Calculated properties

r2SCAN predicts that the (20-1) surface of Zn(N3)2 [C2] (ending in half a plane of N over N, from the bulk band edges) has an IP of 6.91 eV.

r²SCAN with HSE06 band edges gives the V_O defect in Ba8Al10O5(BO3)12 [P-1, #2] (crystallographic site 2i, (x, y, z) = (0.32, 0.29, 0.09)) an E_ZPL (hole capture, initial charge +1) of 3.18 eV, a reorganisation energy λ for hole capture by a centre of charge +1 of 2.68 eV, a mean phonon energy Eph for capture of a hole by the +1 charge state of 73 meV, a Huang–Rhys factor S (lower bound, hole capture, q = +1) of 36.8 and a classical energy barrier for hole capture by multiphonon emission at charge +1 of 0.02 eV.